Calculated properties

r2SCAN with the coupling to phonons predicts that Ba2La2Sc2HfRu2As2O8 [I4/mmm] has a Sommerfeld coefficient γ in r2SCAN of 16.03 mJ/(mol K²).
r2SCAN+U predicts that WMo2O6 [P42/mnm] has a volume of 11.9 Å³ per atom.
r²SCAN gives tetragonal ordered BeSe0.5S0.5 [I-42d] a computed band gap of 3.27 eV.
r²SCAN gives the (331) surface of cubic ordered Mg0.75Hg0.25Te [P-43m] a surface energy of 0.40 J/m².
r²SCAN gives tetragonal Bi4 K1 O12 Rb3 [P4/mmm] a formation energy of -1.19 eV per atom.
HSE06 gives orthorhombic Cl4 H2 Zn3 [Fdd2] a computed band gap of 5.80 eV.
r²SCAN gives the (001) surface of Cs5SiBiAs2 [Pnma] a surface energy of 0.13 J/m².
r2SCAN+U predicts that TmCuO2 [R-3m] has a bulk modulus of 137 GPa.
HSE06+D3 gives Ca3SnTe2Br4 [R3m] a magnetic moment of 0.00 μB per atom.
r²SCAN gives orthorhombic Al1 In2 N3 [Cmc2_1] a volume of 13.6 Å³ per atom.
r²SCAN gives orthorhombic In1 Mg2 N4 P1 [Pmn2_1] a lattice thermal conductivity in its best direction at 300 K by the Boltzmann equation in r2SCAN of 33.76 W/(m K).
r2SCAN+rVV10 predicts that monoclinic As1 Rb1 S2 [C2/c] has a density of 3.10 g/cm³, an energy above competing phases of 49 meV/atom and a cohesive energy of 3.24 eV/atom.
r²SCAN predicts that Ca2FeNiH6 [Fm-3m] has a volume of 8.5 Å³ per atom.
r2SCAN, with independent particles predicts that orthorhombic Hf2 Pt6 Ta1 [Cmcm] (gap: HSE06) has a thickness for an optical density of 3 at 193 nm of 40 nm, a film's refractive index n at 193 nm of 1.65 and a film's extinction coefficient k at 193 nm of 2.69.
r2SCAN+DMFT at 600 K with a fixed double counting, paramagnetic, with an assumed rate for phonons predicts that tetragonal Ba3 H2 O7 Ti3 [P4/mmm] (double counting: fixed, bands: r2scan, kelvin: 600) (remark: with mostly assumed scattering) has a paramagnet's resistivity at 600 K by DMFT of 223 μΩ cm.
r2SCAN+U predicts that orthorhombic copper monoxide (CuO) [Pbcm] has a bulk modulus of 119 GPa.
revTPSS gives tetragonal Dy1 Nd1 Ni3 O1 P3 [P4/nmm] a volume of 14.5 Å³ per atom.
strained cells' levels (r2SCAN, without spin-orbit coupling) predicts that rhombohedral In1 Lu1 S2 [R-3m] (temperature: 300, bands: hse06, carriers: electrons, doping: 19) has an electrons' deformation potential of 3.4 eV.
r2SCAN with the gap of HSE06, with independent particles gives monoclinic Ag1 Cu1 Sb2 Se4 [P2_1/m] a highest principal refractive index at 1550 nm of 3.82.
linear response in PBEsol predicts that rhombohedral C4 O1 Ta3 Zr2 [R-3m] has an electron-phonon coupling λ of 0.86.
r²SCAN predicts that the (101) surface of tetragonal Al1 Ga1 O6 Te1 [P4_2nm] has a surface energy of 1.38 J/m².
r2SCAN+U predicts that the (110) surface of Cs7Cu7O12(O2)2 [C2/m] has an ionization energy of 4.07 eV.
Boltzmann equation in PET-MAD, on a structure that the potential relaxed and DFT didn't gives cubic As1 Rb3 Te3 [P2_13] (temperature: 300) a mean lattice thermal conductivity at 300 K by the Boltzmann equation in a learned potential of 0.19 W/(m K), a lattice thermal conductivity in its best direction at 300 K by the Boltzmann equation in a learned potential of 0.19 W/(m K), a lattice thermal conductivity in its worst direction at 300 K by the Boltzmann equation in a learned potential of 0.19 W/(m K), a ratio of the best direction's lattice thermal conductivity to the worst's at 300 K by the Boltzmann equation in a learned potential of 1.00, a mean lattice thermal conductivity with one isotope of each element at 300 K by the Boltzmann equation in a learned potential of 0.19 W/(m K) and a mean width of the phonons, as a share of their frequency, at 300 K by the Boltzmann equation in a learned potential of 7.07 %.
r2SCAN, for the best-conducting or the mean polarisation gives CaTi3N4 [R-3m] an energy of the lowest plasmon for the best-conducting or the mean polarisation of 1.86 eV.